formula & method & remark & result \\
\hline
Ni adatom on Cu(100) & r2SCAN+rVV10 & this method missed its lab check on barriers & hopping diffusion barrier in the easiest direction 0.678 eV; barrier for exchange with a surface atom 0.823 eV \\
a single Mo adatom on one layer of pseudomorphic Mo on Ru(0001) & RPBE & not checked against measurements; the added element's arrangement is assumed & hopping diffusion barrier in the easiest direction 0.315 eV \\
isolated W adatom on W(110) with in-surface Mg at a concentration of 1/4 ML & DFT-PBEsol & not checked against measurements; the added element's arrangement is assumed & hopping diffusion barrier in the easiest direction 2.817 eV; barrier for exchange with a surface atom 2.480 eV \\
single Mo atom adsorbed on a pseudomorphic Ta single layer on Mo(110) & RPBE & not checked against measurements; the added element's arrangement is assumed & hopping diffusion barrier in the easiest direction 0.479 eV \\
adsorbed Ru monomer on Co(0001) stretched biaxially by 3% & r2SCAN+rVV10 & not checked against measurements & hopping diffusion barrier in the easiest direction 0.075 eV \\
Ru adatom on Ta(110) & RPBE & the same calculation in r2SCAN+rVV10 missed its lab check on barriers & hopping diffusion barrier in the easiest direction 0.649 eV \\
a single Ru adatom on Rh(111) under 3% of biaxial tension & RPBE & not checked against measurements; functionals disagree on its spin & hopping diffusion barrier in the easiest direction 0.349 eV \\